DFT results

Ag$_2$TiF$_6$ (P$\bar{3}$1m, trigonal)
functional: PET-MAD-S 1.6+D3(BJ) (machine-learned potential)
E$_{form}$: -2.59 eV atom⁻¹